Sc$_2$InSe [P6$_3$/mmc, #194] by r2SCAN => shear modulus 43 GPa, Young's modulus 107 GPa
gahnite (ZnAl$_2$O$_4$) by r2SCAN => shear modulus 110 GPa, Young's modulus 282 GPa [experiment: shear modulus = 95.1 GPa (gahnite, Voigt-Reuss-Hill average, Brillouin scattering), Young's modulus = 242 GPa (spinel, ceramic, fully dense)]
Zr$_3$C$_2$Te [P$\bar{3}$m1, #164] by r2SCAN => shear modulus 98 GPa, Young's modulus 245 GPa
KCuTiS$_3$ [Cmcm, #63] by r2SCAN => shear modulus 30 GPa, Young's modulus 74 GPa
marcasite FeTe$_2$ [Pnnm, #58] by r2SCAN => shear modulus 80 GPa, Young's modulus 188 GPa
BaCoGeO [P4/nmm] by r2SCAN+rVV10 => shear modulus 51 GPa, Young's modulus 131 GPa
Zr$_2$N$_2$Te [P4$_2$/nmc, #137] by r2SCAN => shear modulus 41 GPa, Young's modulus 111 GPa
Sr$_6$Rh [Pnma, #62] by r2SCAN+D3 => shear modulus 9 GPa, Young's modulus 22 GPa